Within r²SCAN, Rb₂SiS₃ (space group C2/m) is found to have a G of 8 GPa and a Young modulus of 21 GPa.

Within r2SCAN+rVV10, Ag₂ZnSiSeS₃ (space group Cm) is found to have a G of 20 GPa and a Young modulus of 54 GPa.

Within r²SCAN, VMnCoGa (space group P-43m) is found to have a G of 97 GPa and a Young modulus of 217 GPa.

Mn₃SnH (space group Pm3̄m) was studied in r²SCAN, where its G equals 66 GPa and its Young modulus equals 158 GPa.

Within r2SCAN+U, V₂O₃ (vanadium sesquioxide) (space group Ibca) is found to have a G of 87 GPa and a Young modulus of 229 GPa. Experiment gives V2O3 (α-Al2O3 type (trigonal), R-3c) a shear modulus of 80.18 GPa (single crystal, 273 K, Hill average, ultrasonic pulse).

Within r²SCAN, MnPt₈ (space group I4/mmm) is found to have a G of 84 GPa and a Young modulus of 227 GPa.

Within r²SCAN, Na₂WO₄ (sodium tungstate) (space group Fd3̄m) is found to have a G of 34 GPa and a Young modulus of 86 GPa.

β-Al2TiO5 (space group Cmcm) was studied in r2SCAN+rVV10, where its G equals 106 GPa and its Young modulus equals 271 GPa. As measured, it has a Young's modulus of 17 GPa (ceramic).

Os₂NbGa (space group Fm3̄m) was studied in r²SCAN, where its G equals 131 GPa and its Young modulus equals 340 GPa.

Ir₂Au (space group P3̄m1) was studied in r²SCAN, where its G equals 108 GPa and its Young modulus equals 287 GPa.

CuZnScTe₃ (space group C2/m) was studied in r²SCAN, where its G equals 21 GPa and its Young modulus equals 53 GPa.

Ag₂CdGeTe₄ (space group I4̄) was studied in r²SCAN, where its G equals 14 GPa and its Young modulus equals 38 GPa.